Computed values

At the PBE0-D3(BJ)/SMD//B3LYP-D4 level, aqueous-phase scission of the silicon–germanium bond in Si(GeH3)2F-GeH3 (a molecular model for SiGe) by the OH⁻ ion (3 further explicit waters, etchant at 1 mol/L, associative path) (remark: this method missed its lab check; ωB97M-V's barriers for Ge and SiGe are far above those from measured etch rates) shows a Gibbs free energy barrier at 25 °C (largest rise from the reactants or any preceding minimum) of 36.9 kJ mol⁻¹ and a per-bond log10 TST rate (rate in s⁻¹) for 1 M etchant at T = 25 °C of 6.3.
According to LC-ωPBE-D3(BJ)/SMD//B3LYP-D4, the Si-C hydrolysis step in acidic wet etching of low-k OSG (modeled by the Si(OSiH3)(OH)2-CH3 cluster) with aqueous H3O⁺ (3 further explicit waters, etchant at 1 mol/L, dissociative path) (remark: this method missed its lab check; probably too high, as the hydronium must stay beside the bond) has a Gibbs free energy barrier at 25 °C (largest rise from the reactants or any preceding minimum) of 179.6 kJ mol⁻¹ and a per-bond log10 TST rate (rate in s⁻¹) for 1 M etchant at T = 25 °C of -18.7.
At the ωB97M-V/SMD//B3LYP-D4 level, the aqueous oxidation of the Si-Si bond of Si(OH)-Si under the dimer of a nine-atom cage cut from Si(100) and capped with H (a cluster model of silicon) by H2O2 (3 further explicit waters, etchant at 1 mol/L, multistep oxidation) (remark: this method missed its lab check) shows a Gibbs free energy barrier at 25 °C (largest rise from the reactants or any preceding minimum) of 90.1 kJ mol⁻¹, a per-bond log10 TST rate (rate in s⁻¹) for 1 M etchant at T = 25 °C of -3.0 and a log_10 of the per-bond second-order Eyring rate constant (M⁻¹ s⁻¹) at 25 °C in the dilute limit of -3.0.
According to ωB97M-V/SMD//B3LYP-D4, water-induced Si–O bond scission of Si(OCH2CH3)3-OCH2CH3 in aqueous medium (3 further explicit waters, in pure water, an alternative to the lowest path found, direct path with no adduct) (remark: this method missed its lab check) has a Gibbs free energy barrier at 25 °C (largest rise from the reactants or any preceding minimum) of 101.4 kJ mol⁻¹.